Simulation summary

| Compound | Space group | System | Functional | Remark | Result |
|---|---|---|---|---|---|
| otherwise bare amorphous Al2O3 slab carrying 2.7 adsorbed HCl per nm² | - | surface area of 1.11 nm² per cell | HSE06//r²SCAN+rVV10 | a rebuilt layer, which a real surface needn't reach; one patch of a glass that a learned potential made | vacuum level shift relative to the unmodified surface, referenced to the electrostatic potential deep in the slab 0.07 eV |
| the intermediate in the aqueous cleavage of the Ga-O bond of Ga(OH)2(H2O)-OGa(OH)2(H2O) (a cluster model of Ga2O3) by HCl | - | 3 further explicit waters, etchant at 1 mol/L, its parts already together, a path on which the metal first binds the new group; at this point: with the bond whole and a new group other than water on the metal | ωB97M-V/SMD//B3LYP-D4 | - | Ga–O(leaving group) Wiberg bond index 0.50; IAO partial charge of the central Ga 1.24 e; IAO partial charge of the leaving oxygen atom -0.83 e; WBI of the newly formed Ga–Cl bond 0.84 |
| elementary step CH3CH2C(O)CHCCHCH* + * → CH3CH2C(O)CHCCHC* + H* on Ir(211) | - | - | optB88-vdW//rev-vdW-DF2 | the same calculation in rev-vdW-DF2 missed its lab check | forward activation barrier from the adsorbed reactant 0.98 eV |
| monoclinic HfO2 | P21/c | interstitial Ru, net spin 0 μB at charge 0 and 1 μB at charge -1, in a metastable form at charge -1 | HISS | one charge is never the lowest (negative U); such values missed their lab check | vertical excitation energy from the defect level to the CBM, initial charge state -1 0.95 eV |
| α-cristobalite SiO2(101) with 2.4 OSiMe3 and 2.4 OH per nm² | - | Cl atom (bonded to Hf; accepting an H bond from O; one of 4 alike) of intact adsorbed HfCl4, coverage 0.61 per nm² | r²SCAN ΔSCF on r²SCAN+rVV10 geometries | its lab check passed, but had no case like this; one of several forms of this termination | Cl 2p3/2 XPS binding energy referred to the vacuum level of the surface before adsorption and calibrated to a single measured peak 204.11 eV |
| the reaction CH* → C* + H* on Cu(111) | - | - | rev-vdW-DF2 | this method missed its lab check | forward activation barrier from the adsorbed reactant 1.87 eV |
| Ge in place of one Si atom 4.4 Å below the Si-terminated tetragonal WSi2(112) surface | - | - | rev-vdW-DF2 | this method missed its lab check on pure metals | substitutional formation energy E_form (Ge supplied by solid germanium, Si removed to solid silicon) 0.65 eV |
| amorphous In-Ga-Zn oxide (In:Ga:Zn = 2:3:1) | - | H atom (neighbours Zn at 1.75 Å (which has 4 O), Ga at 2.19 Å (4 O); nearest O at 2.02 and 2.40 Å) at interstitial H (charge 0; as H on metal; nearest metals Zn at 1.8 Å, Ga at 2.2 Å, In at 2.5 Å, Ga at 3.2 Å and Ga at 3.4 Å) | HSE06 on r²SCAN geometries | a learned potential made the glass; the structure isn't a minimum in HSE06; this form is never the stable one in HSE06 | local s spin magnetization inside the PAW sphere 0.207 electrons |
| gas-phase dissociative ionization e⁻ + SiH2(OMe) → SiH(OMe) + H⁺ + 2 e⁻ | - | - | CCSD(T)//ωB97X-D3(BJ) | not checked against measurements | Eth (thermochemical, 0 K) 15.89 eV |
| gas-phase reaction Si(NMe2)3(SH) → Si(NMe2)3 + SH | - | - | r²SCAN-D4//PBE0-D3(BJ) | not checked against measurements | bond-breaking enthalpy at 298 K 378.6 kJ mol⁻¹ |
| elemental silicon | No. 227 | slip by 1/2[1-10] on the (111) plane, shuffle plane, n-type with a carrier density of 2×10²⁰ cm⁻³ | r²SCAN | not checked against measurements | γus (normal relaxation only) 1780 mJ/m²; normalised shear displacement at the peak of the γ-line, out-of-plane relaxation only 0.5; ideal shear strength (atoms relaxed only normal to the slip plane) 15.72 GPa |
| regular Si-Si bond with added H and Cl near the interface of SiO2 on Si(001) (model 2) | - | 1.9 Å from interface 1 on the Si side | TASK | one site in one model; one charge is only metastable; the same calculation in HSE06 missed its lab check | trap energy ET − EV for the +2/+1 transition, referenced to the Si valence band -0.56 eV; trap energy ET − EV for the +2/0 transition, referenced to the Si valence band -1.22 eV; trap energy ET − EV for the +1/0 transition, referenced to the Si valence band -1.89 eV |